Calculated properties

We ran MACE-MPA-0 (machine-learned potential) on triclinic Li6TaNbO8 (P-1, #2) and found that its bulk modulus is 97 GPa.